Calculated properties

amorphous mixed oxide of indium, gallium and zinc in the atomic proportions 10:1:1, In atom (neighbours O at 2.11, 2.21, 2.22, 2.34 and 2.46 Å; H at 1.84 Å; nearest metal In at 3.36 Å; 1.84 Å from the defect) at an O vacancy holding two H (charge 0; as two H on metals; the missing O was bonded to 3 In; nearest metals In at 1.7 Å, In at 2.3 Å, In at 2.3 Å, In at 3.1 Å and In at 3.6 Å) by r²SCAN ΔSCF (remark: not checked against measurements; a learned potential made the glass) → XPS chemical shift ΔEb of the In 3d level relative to its mean in the defect-free film 0.30 eV
vacuum-separated ZrO₂ (100) slab containing 6 cation planes and constructed from the antipolar orthorhombic structure (space group Pbca), indexed on a 10.1 × 5.3 × 5.1 Å cell, with 2 × (O replaced by NH) on each face per 27 Å² cell by r²SCAN+rVV10 (remark: not checked against measurements) → surface energy per unit area (mean of both faces, relative to the crystal and free NH3 and H2O at 0 K) 3.22 J m-2, E_form referenced to monoclinic P21/c bulk and free molecular NH₃ and H₂O at 0 K 918.3 meV per cation, E(parent bulk) − E(monoclinic P21/c bulk) 21.0 meV per cation, reaction energy relative to the bare film per O replaced by NH, with NH₃ consumed and H₂O released (negative if favorable) 0.923 eV
non-crystalline Al₂O₃ carrying 7.2 OH per nm² of surface, C atom (bonded to 3 H and C; one of 3 alike) of intact adsorbed GaEt3, coverage 0.90 per nm² by r²SCAN ΔSCF on r²SCAN+rVV10 geometries (remark: its lab check passed, but had no case like this; one small patch, and a learned potential made the glass; the surface is metastable, as it has a lower form) → EB(C 1s) (adsorbate-free surface E_vac = 0, calibrated to one experimental line) 289.23 eV
Cu (Fm-3m), free-standing 1.35 nm diameter [100] nanowire, 45 atoms per repeat by PBEsol on rescaled r²SCAN geometries (remark: not checked against measurements) → formation energy per atom relative to the parent bulk crystal at 0 K 0.410 eV/atom, excess energy normalized by the nominal surface area at 0 K 1.96 J m-2
non-crystalline SiO₂ with 4.1 surface OH groups per square nanometer, reaction O-H* + Ru(EtCp)(dmpd) → O-Ru(EtCp)* + Hdmpd (Ru(EtCp)(dmpd) = (2,4-dimethylpentadienyl)(ethylcyclopentadienyl)ruthenium) at a full inhibitor layer of trimethoxy(propyl)silane (bound by Si(nPr)(OMe)3 + H* → SiC5H13O2* + CH4O; 2.8 per nm²), less one molecule per cell,, 1.45 nm² cell, gas at 10 Pa by transition-state theory on ωB97M-V//r²SCAN+rVV10 (remark: not checked against measurements; one patch of a glass that a learned potential made; the slab has a lower form; with estimated vibrations) → lg(r_net / s⁻¹) per site, competing pathways excluded, T = 150 °C -8.5, lg(r_net / s⁻¹) per site, competing pathways excluded, T = 250 °C -5.9, lg(r_net / s⁻¹) per site, competing pathways excluded, T = 350 °C -4.3
polar Pca2₁ phase of ZrO₂ with 6.25 cat.% Y and compensating vacancies on 1.56% of O sites, (111) film at -3% biaxial strain, one quasi-random Zr30Y2O63 cell, single domain, axis 1 the long one and 3 along the polarization as counted from fluorite by r2SCAN (remark: not checked against measurements) → stiffness coefficient C11 387 GPa, stiffness coefficient C22 394 GPa, stiffness coefficient C33 390 GPa, stiffness coefficient C23 136 GPa, stiffness coefficient C13 146 GPa, stiffness coefficient C12 178 GPa
gas-phase reaction AlMe2(NHiPr) → AlHMe2 + HN=CMe2 by r²SCAN-D4//PBE0-D3(BJ) (remark: not checked against measurements) → heat of reaction at 298 K (ΔH, negative if exothermic) 177.0 kJ mol⁻¹
AlH(acac) adsorbed on Mo(110), acac: acetylacetonate by rev-vdW-DF2 (remark: this method missed its lab check; some starts fell apart, so it may be short-lived) → ΔEf [Al(s), CH₄(g), H₂O(g), H₂(g) reference] 1.08 eV